First-principles data

| compound | system | theory | remark | result |
|---|---|---|---|---|
| N2H4 adsorbed on bare Si(100), with buckled dimers (p(2×2)) | coverage 0.85 per nm², intact | HSE06-D3//r²SCAN+rVV10 | the same calculation in r2SCAN+rVV10 missed its lab check; at best metastable, as a reacted form is lower in r2SCAN+rVV10 | ΔE<sub>ads</sub> (negative means binding) -1.88 eV |
| reaction Ru(cyclo[C(CHCH3)CHCHCHCH])(EtCp)* → Ru(EtCp)* + cyclo[C(CHCH3)CHCHCHCH]* on Ru/Si-terminated CsCl-type RuSi(110) | - | rev-vdW-DF2 | this method missed its lab check | activation energy from the adsorbed reactant 0.19 eV |
| a-InGaZnO<sub>4</sub> at a low density of 4.75 g/cm³ | Ga atom (with a share of the trapped electrons; neighbours O at 1.85, 1.87 and 1.92 Å; nearest metal In at 2.78 Å; 1.47 Å from the defect) at an O vacancy (charge 0; the missing O was bonded to 1 In, 1 Ga and 1 Zn; nearest metals Ga at 1.5 Å, In at 1.9 Å, Zn at 2.2 Å, Ga at 3.3 Å and Ga at 3.4 Å) | r2SCAN | such values missed their lab check; a learned potential made the glass | C_Q (e²qQ/h) of ⁷¹Ga -12.5 MHz; EFG tensor asymmetry 0.74 |
| an adlayer of PF3 on Co/Si-terminated CoSi2(110) | 1.21 nm² cell | RPBE//rev-vdW-DF2 | not checked against measurements | average E<sub>ads</sub> at 5.8 adsorbates/nm², negative for exothermic adsorption -0.20 eV |